crystal, space group, case, method, remark, result
monoclinic zirconia, P2_1/c, "Zn_Zr defect, overall spin moment 2 μB when the defect charge is +2, 1 μB when it is +1", DD-r2SCAN, "the same atoms are lower as another defect; one charge is never the lowest (negative U); the host also self-traps holes; from an extrapolated curve; such barriers missed their lab check, and real ones can be far lower", "classical activation energy for hole capture at charge +1, from the CC diagram 0.01 eV; hole capture barrier from Marcus theory (initial charge state +1) 0.01 eV"
alpha-alumina, R-3c, "Mo_i defect, overall spin moment 2 μB when the defect charge is +2, 1 μB when it is +1", HISS, "from an extrapolated curve; such barriers missed their lab check, and real ones can be far lower", "classical electron trapping barrier from configuration-coordinate potential energy curves, defect charge +2 before capture 1.28 eV"
ordered Hf0.5Zr0.5O2, Pc, "S_O defect, O position, neighbour shell 2 Hf + 1 Zr averaging 2.11 Å, spin moment 0 μB at q = +2, 1 μB at q = +1, metastable at q = +1", DD-r2SCAN, "a lower electronic state was found; one charge is never the lowest (negative U); the carrier changes its orbital on the way; one vibration describes it poorly; the host also self-traps holes; such barriers missed their lab check, and real ones can be far lower", "classical activation energy for hole capture at charge +1, from the CC diagram 0.00 eV; hole capture barrier from Marcus theory (initial charge state +1) 0.00 eV"
wurtzite GaN, P63mc, "As on N's site next to F on N's site, net spin 0 μB at charge +2 and 1 μB at charge +1, in a metastable form at charge +2", HISS, "one charge is never the lowest (negative U); one vibration describes it poorly; such barriers missed their lab check, and real ones can be far lower", "classical activation energy for hole capture at charge +1, from the CC diagram 0.53 eV"
monoclinic hafnium oxide, -, "V_O-Sr_Hf, oxygen site having 3 hafnium neighbours, mean distance 2.08 Å, excess of spin-up over spin-down worth 1 μB at charge -1 and 0 μB at charge -2", HISS, "such barriers missed their lab check, and real ones can be far lower", "classical electron trapping barrier from configuration-coordinate potential energy curves, defect charge -1 before capture 0.00 eV; Marcus barrier height for electron trapping at the defect with charge -1 0.00 eV"
4H-silicon carbide, -, "Al_C defect, at a cubic (k) C lattice site, total spin moment 0 μB in the +5 charge state and 1 μB in the +4 charge state", DD-r2SCAN, "it has rearranged away from the named sites; an unsure charge correction; such barriers missed their lab check, and real ones can be far lower", "classical activation energy for hole capture at charge +4, from the CC diagram 0.06 eV; hole capture barrier from Marcus theory (initial charge state +4) 0.06 eV"
Si (silicon), -, "Te_Si-Sb_Si, overall spin moment 0 μB when the defect charge is +3, 1 μB when it is +2", r²SCAN, "the pair isn't bound at some charges; one charge would lose its carrier to a band; from an extrapolated curve; such barriers missed their lab check, and real ones can be far lower", "classical activation energy for hole capture at charge +2, from the CC diagram 0.19 eV"